Computed values

Fe3Co5 (space group P4/mmm) by r2SCAN meta-GGA → largest atomic moment 3.06 μB, magnetisation 2.32 T, size of the spin polarisation at Fermi level 54 %, lead of parallel spins over the best other order 203 meV per magnetic atom
thortveitite-type manganese(II) pyrophosphate (space group C2/m, #12) by r2SCAN+U → largest atomic moment 4.26 μB, magnetisation 0.00 T, lead of parallel spins over the best other order -2 meV per magnetic atom
Fe1 Ti4 (space group I4/m, #87) by r2SCAN meta-GGA → largest atomic moment 1.13 μB, magnetisation 0.11 T, size of the spin polarisation at Fermi level 0.00 %, lead of parallel spins over the best other order 8 meV per magnetic atom
Sc1 Te4 Zr4 (space group I4/m, #87) by r2SCAN+rVV10 → largest atomic moment 0.33 μB, magnetisation 0.07 T, size of the spin polarisation at Fermi level 3 %
Cd8 Hg3 Te12 W1 (space group P1, #1) by r2SCAN+rVV10 (remark: the magnetic order is undecided) → largest atomic moment 2.22 μB, magnetisation 0.00 T, size of the spin polarisation at Fermi level 0.00 %, lead of parallel spins over the best other order -4 meV per magnetic atom
Ga1 Gd3 O6 (space group Cmc2₁, #36) by r2SCAN meta-GGA (remark: the magnetic order is undecided) → largest atomic moment 6.86 μB, magnetisation 0.00 T, lead of parallel spins over the best other order -3 meV per magnetic atom
Ca3Hg (space group Pnma) by r2SCAN+rVV10 (remark: the magnetic order is undecided) → largest atomic moment 0.11 μB, magnetisation 0.00 T, size of the spin polarisation at Fermi level 54 %
Fe1 Ni36 O40 Zn3 (space group P1̄, #2) by HSE06 hybrid DFT (remark: the magnetic order is undecided) → largest atomic moment 3.41 μB, magnetisation 0.06 T, lead of parallel spins over the best other order -96 meV per magnetic atom
LiV(PO4)F (space group P-1) by HSE06 hybrid DFT (remark: the magnetic order is undecided) → largest atomic moment 1.55 μB, magnetisation 0.27 T, lead of parallel spins over the best other order 0.0 meV per magnetic atom
Ge8 O32 Rh1 Zr7 (space group P1, #1) by r2SCAN meta-GGA (remark: the magnetic order is undecided) → largest atomic moment 0.55 μB, magnetisation 0.02 T, lead of parallel spins over the best other order 0.0 meV per magnetic atom
Ba9 O2 Sn3 (space group P3̄m1, #164) by r2SCAN meta-GGA (remark: the magnetic order is undecided) → largest atomic moment 0.03 μB, magnetisation 0.03 T, size of the spin polarisation at Fermi level 2 %
GeW17Se36 (space group P-6m2) by r2SCAN+rVV10 (remark: the magnetic order is undecided) → largest atomic moment 0.19 μB, magnetisation 0.02 T, lead of parallel spins over the best other order 0.0 meV per magnetic atom
Mn3Ni7Ge2 (space group I4/mmm) by r2SCAN meta-GGA → largest atomic moment 3.73 μB, magnetisation 1.27 T, size of the spin polarisation at Fermi level 14 %, lead of parallel spins over the best other order 30 meV per magnetic atom
Nb1 Te4 Zr1 (space group C2/m, #12) by r2SCAN+D4 (remark: the magnetic order is undecided) → largest atomic moment 0.14 μB, magnetisation 0.01 T, size of the spin polarisation at Fermi level 14 %, lead of parallel spins over the best other order 0.0 meV per magnetic atom
Hg8 Te12 Ti1 Zn3 (space group P1, #1) by r2SCAN+rVV10 (remark: the magnetic order is undecided) → largest atomic moment 1.43 μB, magnetisation 0.00 T, lead of parallel spins over the best other order -2 meV per magnetic atom
RuIn3Al8Sb12 (space group P1) by r2SCAN+rVV10 → largest atomic moment 0.45 μB, magnetisation 0.00 T, lead of parallel spins over the best other order -10 meV per magnetic atom
Au1 C16 O48 Ti7 (space group P1̄, #2) by r2SCAN meta-GGA (remark: the magnetic order is undecided) → largest atomic moment 0.25 μB, magnetisation 0.01 T, lead of parallel spins over the best other order 0.0 meV per magnetic atom
Hf2FeSi2 (space group C2/m) by r2SCAN+rVV10 → largest atomic moment 1.46 μB, magnetisation 0.00 T, size of the spin polarisation at Fermi level 0.00 %, lead of parallel spins over the best other order -66 meV per magnetic atom
Al7 Ta4 Zr2 (space group R3̄m, #166) by r2SCAN meta-GGA (remark: the magnetic order is undecided) → largest atomic moment 0.17 μB, magnetisation 0.03 T, size of the spin polarisation at Fermi level 15 %, lead of parallel spins over the best other order 2 meV per magnetic atom
Ag24Mg7VF48 (space group P-1) by r2SCAN meta-GGA → largest atomic moment 0.79 μB, magnetisation 0.08 T
Sc4TiCo5 (space group P4/mmm) by r2SCAN+rVV10 → largest atomic moment 1.23 μB, magnetisation 0.13 T, size of the spin polarisation at Fermi level 37 %
F6 Mo1 Y1 (space group R3̄, #148) by r2SCAN+U → largest atomic moment 1.76 μB, magnetisation 0.00 T, lead of parallel spins over the best other order -1 meV per magnetic atom
Cr1 Nb1 S5 (space group P2₁/m, #11) by r2SCAN+rVV10 (remark: the magnetic order is undecided) → largest atomic moment 2.58 μB, magnetisation 0.24 T, size of the spin polarisation at Fermi level 54 %, lead of parallel spins over the best other order 1 meV per magnetic atom
LiZr63 (space group Im-3m) by r2SCAN meta-GGA (remark: the magnetic order is undecided) → largest atomic moment 0.31 μB, magnetisation 0.01 T, size of the spin polarisation at Fermi level 4 %